crystal  space group  system  theory  ⟨d(H–W)⟩ over 2 W neighbors of the defect H [Å]
2H-WSe2  P63/mmc  Re on W's site next to interstitial H, 2H polytype, at the measured lattice, charge 0, C2v symmetry  RPBE  1.833